First-principles data

formula, space group, case, functional, remark, ionization potential (IP) [eV]
Na3AlGeSe, Ima2, "(010) facet, t_film = 6.9 Å", HSE06@PBE, -, 2.9
YAlInN3, P3m1, "(11-20) facet, t_film = 6.5 Å", DFT-r2SCAN, -, 3.9
In3Se2S, Cm, "sheet, 2 layers", PBE+D3(BJ), doubtful, 5.7
Au2O3, Fdd2, "(010) facet, t_film = 12.8 Å", r²SCAN+D4, -, 6.7
In2AlGaP4, Cm, "(010) surface, 10.1 Å film", PBE0@PBE, -, 6.1
KNa2AsO4, I-42m, "(100) facet, t_film = 11.5 Å", DFT (LDA), -, 6.3
LaLuO3, -, "(11-20) film, about 8 Å thick (on the ordered crystal's own axes), with Y for the outermost La", vdW-DF-cx, -, 4.6
rutile GeO2, P42/mnm, "(100) surface, 6.6 Å film", PBE0@PBE, -, 10.2